Computed values

1. tantalum tungsten vanadium carbide (Ta2WV3C6) (space group C2/m, monoclinic): HSEsol electronic density of states near the Fermi level (within about 0.4 eV) 0.356 states/eV per atom
2. PoSe3 (space group Im-3m): DFT-HSE06 electronic density of states near the Fermi level (within about 0.4 eV) 0.537 states/eV per atom, maximum zone-centre phonon frequency ω_max of the modelled cell 159.6 cm-1
3. BaZnBiSb (space group C2/m), neutral Sb vacancy, 32-atom cell: DFT-r2SCAN electronic density of states near the Fermi level (within about 0.4 eV) 0.230 states/eV per atom
4. Pd-Al compound Pd5Al3 (space group Pbam, orthorhombic): r2SCAN+rVV10 electronic density of states near the Fermi level (within about 0.4 eV) 0.318 states/eV per atom
5. WSTe (space group F-43m, cubic): DFT-PBEsol electronic density of states near the Fermi level (within about 0.4 eV) 0.631 states/eV per atom
6. Sc2Zn3Si (space group Fmmm), neutral Sc vacancy (next to 2 Sc, 4 Si and 8 Zn), 36-atom cell: HISS electronic density of states near the Fermi level (within about 0.4 eV) 0.370 states/eV per atom
7. Cu3SbS4 (space group P-43m, cubic): vdW-DF2 electronic density of states near the Fermi level (within about 0.4 eV) 0.338 states/eV per atom
8. potassium barium platinum oxide (K2BaPtO4) (space group I-4m2, tetragonal): DFT-r2SCAN electronic density of states near the Fermi level (within about 0.4 eV) 0.917 states/eV per atom
9. Ti-Ir-In compound TiIr2In (space group P4/mmm, tetragonal): DFT-PBEsol electronic density of states near the Fermi level (within about 0.4 eV) 0.458 states/eV per atom
10. La-Ru-Pt compound La8Ru3Pt2 (space group P-1, triclinic), neutral vacant ruthenium site (7-fold site), 26-atom simulation cell: r2SCAN+SOC electronic density of states near the Fermi level (within about 0.4 eV) 0.769 states/eV per atom
11. Ag-In-Sn compound Ag3In4Sn (space group P3m1, trigonal), antimony substitutional on tin, substituted fraction x = 1/4: DFT-PBEsol electronic density of states near the Fermi level (within about 0.4 eV) 0.378 states/eV per atom
12. Mg-Au-Bi compound Mg8Au3Bi2 (space group Cmmm, orthorhombic): DFT-PBEsol electronic density of states near the Fermi level (within about 0.4 eV) 0.271 states/eV per atom
13. La-Pt-Zn compound LaPt4Zn (space group Cmmm, orthorhombic), copper substitutional on zinc, substituted fraction x = 1/6: DFT-HSE06 electronic density of states near the Fermi level (within about 0.4 eV) 0.339 states/eV per atom
14. Pt-Ga-Bi compound Pt5GaBi (space group P4/mmm, tetragonal), lead substitutional on bismuth, substituted fraction x = 1/4: DFT-HSE06 electronic density of states near the Fermi level (within about 0.4 eV) 0.258 states/eV per atom
15. B2 RuAl (space group Pm-3m, cubic), yttrium substitutional on ruthenium, substituted fraction x = 1/16: DFT-r2SCAN electronic density of states near the Fermi level (within about 0.4 eV) 0.714 states/eV per atom
16. strontium copper zinc arsenide (Sr3Cu2Zn2As4) (space group P-3m1, trigonal): DFT (LDA) electronic density of states near the Fermi level (within about 0.4 eV) 0.071 states/eV per atom